DFT results

compound	space group	theory	remark	zone-center TO phonon frequency [cm⁻¹]	measured
spinel zinc gallate	Fd-3m	r2SCANh	the highest polar mode's	568	-
CdSiP2 (cadmium silicon phosphide)	I-42d	r2SCANh	the highest polar mode's	486	-
CdTe (cadmium telluride)	-	r2SCAN+rVV10	-	140	zone-centre TO phonon = 141 cm⁻¹ (300 K, neutron scattering)
rock-salt CaO	Fm-3m	MS2	-	277	zone-centre TO phonon = 295 cm⁻¹